Calculated properties

Compound; Symmetry; System; Method; Result
ordered Mg0.5Hg0.5GeAs2; I-4, #82; -1.2% [001] uniaxial strain; DFT-r2SCAN; "a 5.988 Å; lattice parameter c 11.10 Å; density 5.588 g/cm3; average nearest-neighbor distance 2.487 Å; shortest As–neighbor distance in the first coordination shell 2.439 Å; first-shell As bond distance (max.) 2.655 Å"
zinc-blende SiGe; F-43m; at 4.5 GPa; DFT-r2SCAN; "a 5.456 Å; density 4.119 g/cm3; average nearest-neighbor distance 2.363 Å; shortest Ge–neighbor distance in the first coordination shell 2.363 Å; first-shell Ge bond distance (max.) 2.363 Å; volumetric strain -4.660 %"